Simulation summary

compound & symmetry & method & net magnetic moment μ [Bohr magnetons per atom] \\
\hline
K$_2$Mn$_3$F$_8$ (potassium manganese fluoride) & C2/m, #12 & r2SCAN+U & 1.15 \\